crystal & case & functional & Mg-L bond length in the reactant (L = leaving ligand, bound through O) [Å] & total Wiberg-Mayer bond order to the dissociating ligand & relaxed force constant of the dissociating bond [N/m] & atoms-in-molecules (AIM) charge on the leaving ligand in the reactant [e] & non-ZPE-corrected dissociation energy to fragments in their unrelaxed geometries [kJ/mol] \\
\hline
gas-phase reaction MgCp2(thf) → MgCp2 + THF & thf: tetrahydrofuran & PBE0-D3(BJ) & 2.144 & 0.12 & 44 & -0.02 & 75 \\
gas-phase reaction MgCp2(OH2) → MgCp2 + H2O & - & PBE0-D3(BJ) & 2.121 & 0.14 & 50 & -0.03 & 67 \\
gas-phase reaction MgCl(OiPr) → MgCl + OiPr & - & PBE0-D3(BJ) & 1.752 & 0.31 & 361 & -0.88 & 383 \\